[r2SCAN] Zn-doped Σ5 (210)[001] symmetric tilt grain boundary in fcc Rh, substitutional at Rh site, 1.24 solute atoms/nm²: closest Zn-Rh approach = 2.38 angstrom, zinc solute charge by Bader partitioning = 0.45 e, change in grain boundary normal expansion with respect to the clean boundary = -0.02 angstrom
[r2SCAN] NiAl (space group Pm-3m), Ge on Al's site at the antiphase boundary on (110), with a shift of 1/2[1-11], after sliding sideways from the ideal structure: germanium Bader net charge at the nearest site to the fault plane = -0.26 e, d_min(Ge–X) at the site nearest the fault plane, X = any neighboring atom = 2.431 angstrom, net atomic charge of Ge from Bader analysis, far from the fault = -0.14 e, Ge nearest-neighbour distance far from the fault plane = 2.455 angstrom, ΔV_rel at a site remote from the fault plane = 0.6 Å^3
[r2SCAN] Al3Hf (space group I4/mmm), Al on Hf's site paired with one Hf vacancy, D022 structure (remark: not checked against measurements; its lowest form is 2 × Hf vacancy plus Al interstitial): ΔVm for basal-plane hops = -1.3 Å^3, ν* (Vineyard), ⊥ c = 200 THz, modulus of the saddle-point imaginary phonon frequency for migration perpendicular to the c axis = 2.1 THz
[transition-state theory on rev-vdW-DF2//r2SCAN+rVV10] a-SiO2 with an OH site density of 4.1 sites/nm², reaction [C4H9O3P]H* + HfI4 → [C4H9O3P]HfI3* + HI at a full inhibitor layer of butylphosphonic acid (bound by BuPO3H2 + OH* → PC4H10O3* + H2O; 3.4 per nm²), 1.45 nm² periodic slab, gas held at 10 Pa (remark: not checked against measurements; one patch of a glass that a learned potential made; the slab has a lower form; with estimated vibrations): Arrhenius Ea of the reaction from the adsorbed state at 250 °C = 0.14 eV, log10 of the rate constant from the adsorbed state in s⁻¹ at 250 °C = 11.7, log10 γ (γ = reaction probability per collision) at 250 °C = 0.0
[r2SCAN+rVV10 + harmonic transition-state theory] regular Hf-O bond near the interface of amorphous HfO2 on monolayer MoS2, 2.1 Å into the amorphous HfO2 from interface 1, total charge 0, reaction: Hf-O + H2 → Hf-H + H-O (remark: one path at one site in one model; only H's modes are counted; no tunnelling; not checked against measurements): factor by which the forward reaction is faster with hydrogen than with deuterium at 125 °C = 2.5, factor by which the forward reaction is faster with hydrogen than with deuterium at 400 °C = 2.1, kH/kD for the reverse reaction at 125 °C = 2.6, kH/kD for the reverse reaction at 400 °C = 1.9
[ωB97X-D3(BJ)] the gas-phase reaction Al(CH3CH(CH3)O)(CH3)2 + SiH3OH → Al(OSiH3)(CH3)2 + CH3CH(CH3)OH, second reactant: a molecular model of a lone silanol, in its smallest model; surface modeled: silica: change in entropy from reactants to products at 298 K and 1 bar = 15.5 J/(mol K), zero-point vibrational energy contribution to the heat of reaction = 2.5 kJ/mol
[HSE06 on r2SCAN geometries] amorphous In-Ga-Zn oxide (In:Ga:Zn = 1:1:2), Ga atom (bonded to 4 O at 1.83 to 1.90 Å) (the higher in coupling of 2 such), defect-free, quenched sample 5 (remark: such values missed their lab check; a learned potential made the glass; the sign means little, as η is near 1): ⁷¹Ga C_Q = 11.3 MHz
[r2SCAN] Ru (space group P63/mmc), Rh on Ru's site at the top of the slip by 1/3[1-100] on (0001) (remark: not checked against measurements; the reference site may not be converged): segregation energy at the site closest to the fault plane (negative = bound) = -0.182 eV, Δγ per 1% of sites (dilute random solution estimate) = -7.4 mJ/m²
[ωB97M-V//r2SCAN+rVV10] surface-fluorinated monoclinic ZrO2(-111) (F coverage: 18.0 atoms/nm²), reaction Zr* + 4 F* + C2H6(g) → Zr vacancy + ZrF3(C2H5)(g) + HF(g) at a top Zr atom (originally bonded to already come out onto the surface, 6.4 Å from its site, and has 6 F), rebuilt surface structure, A_cell = 1.33 nm² (remark: r2SCAN+rVV10 missed its lab check on which materials etch; the surface has many rebuilt forms, and lower ones may exist; the surface is metastable, as it has a lower form): net reaction energy per atom removed = 4.95 eV
[r2SCAN] amorphous multicomponent oxide with In, Ga and Zn cations in a mole ratio of 2:1:1, O atom (bonded to 2 In and 1 Ga at 1.97 to 2.07 Å), defect-free quenched configuration #1 (remark: such values missed their lab check; a learned potential made the glass): oxygen-17 quadrupolar coupling C_Q = 4.16 MHz, asymmetry parameter of the nuclear quadrupole interaction = 0.31
[optB88-vdW//rev-vdW-DF2] CH3NH2/Mo(111) adsorption system (remark: the same calculation in rev-vdW-DF2 missed its lab check on binding energies): harmonic free energy of adsorption at 10 Pa and 200 °C = -0.09 eV, harmonic free energy of adsorption at 10 Pa and 300 °C = 0.14 eV, harmonic free energy of adsorption at 10 Pa and 400 °C = 0.37 eV
[PBEsol + Kubo-Greenwood] Al2Lu (space group #227), chemical (antisite) disorder, chemical long-range order 0.76 on a scale from 0 for random to 1 for ordered, stationary atoms, mean over directions (remark: not checked against measurements): residual resistivity ρ0 = 115 μΩ·cm